DFT results

At the DFT-r2SCAN level, a neutral vacancy on the antimony sublattice (site 2 of 3) in triclinic ordered Ga0.75Al0.25As0.25Sb0.75 (space group No. 1) (32-atom host supercell) shows a calculated electronic gap between occupied and empty levels of 0.000 eV.
According to vdW-DF3-opt2, monoclinic HfZr2NbZn8 (space group No. 8) has an electronic density of states near the Fermi level (within about 0.4 eV) of 0.907 states/eV per atom.